DFT results

According to B2GP-PLYP-D3(BJ)//ωB97X-D3(BJ), the gas-phase ion-pair formation e⁻ + GeCl2(PMe3) → GeCl2⁻ + PMe3⁺ + e⁻ (remark: not checked against measurements) has a thermochemical threshold at 0 K of 7.48 eV. At the PBE0-D3(BJ)//ωB97X-D3(BJ) level, the gas-phase dissociative electron attachment e⁻ + CO(OH)2 → C(OH)2⁻ (as loosely held pieces) + O (parent molecule: carbonic acid) (remark: not checked against measurements) shows a thermochemical threshold at 0 K of 5.23 eV. At the ωB97M-V//ωB97X-D3(BJ) level, the gas-phase dissociative ionization e⁻ + Co(allyl)(CO)2 → Co(CO)2⁺ + allyl + 2 e⁻ (remark: not checked against measurements) shows a thermochemical threshold at 0 K of 9.03 eV. At the ωB97M-V//ωB97X-D3(BJ) level, dissociative electron attachment to gas-phase HCNH forming CH⁻ and NH (parent molecule: iminomethyl radical) (remark: not checked against measurements) shows a thermochemical threshold at 0 K of 5.74 eV.